Simulation summary

Calculations on O at an interstitial site near the interface between the MoS2 monolayer and its amorphous HfO2 overlayer (5.5 Å deep in the a-HfO2 layer measured from interface 1, with bonds to 1 Hf and 1 O when charged +1, and to 3 Hf when charged -2) with r2SCAN+rVV10 (remark: one site in one model; a metastable level in HSE06; the glass itself may hold the carrier; includes a wider rearrangement of the stack; the defect moves or rebonds away from this site; its depth differs with its charge; the same calculation in HSE06 missed its lab check) yield a 0/-1 transition energy above the valence-band top of single-layer MoS2 of 0.69 eV and a -1/-2 transition energy above the valence-band top of single-layer MoS2 of 0.65 eV.